DFT results

[DFT (LDA)] InTaO4 (space group Cmmm): shear modulus = 82 GPa, elastic modulus (E) = 218 GPa
[DFT-r2SCAN] LaRhPdSi2 (space group I-4m2): shear modulus = 44 GPa, elastic modulus (E) = 118 GPa
[r2SCAN+rVV10] Ag2Hg4Ni3F30 (space group P-1): shear modulus = 11 GPa, elastic modulus (E) = 31 GPa
[DFT-r2SCAN] SO3 (space group P212121): shear modulus = 7 GPa, elastic modulus (E) = 16 GPa
[r2SCAN+rVV10] FeSb8(BF4)7F36 (space group Pm): shear modulus = 7 GPa, elastic modulus (E) = 19 GPa
[r2SCAN+rVV10] CsV8MoSn6Sb5 (space group Cmmm): shear modulus = 37 GPa, elastic modulus (E) = 89 GPa
[DFT-r2SCAN] Cu2Ti3O7 (space group P-1): shear modulus = 47 GPa, elastic modulus (E) = 126 GPa
[DFT-r2SCAN] RhPt (space group R-3m): shear modulus = 111 GPa, elastic modulus (E) = 295 GPa